Crystal	Symmetry	Functional	Result
Ba2HgIn3	Cm	the RPA on formation and cohesion (on r²SCAN's orbitals)	cohesive energy E_coh from ACFDT-RPA 2.45 eV atom⁻¹
Pm-3n V3Sb(110) on P4/mcc TaTe4(100)	-	r²SCAN+rVV10	work of interfacial separation 3.00 J/m^2; shortest film–substrate distance 2.57 Å; contact potential difference -1.11 eV
hexagonal Ru (0001) deposited on α-Pa (110)	-	r²SCAN+rVV10	work of interfacial separation 5.36 J/m^2; shortest film–substrate distance 2.48 Å; contact potential difference 1.34 eV
trigonal La2O2Se (0001) deposited on cubic GeTe (111)	-	r²SCAN+rVV10	work of interfacial separation 0.748 J/m^2; shortest film–substrate distance 1.93 Å; interface dipole -1.69 eV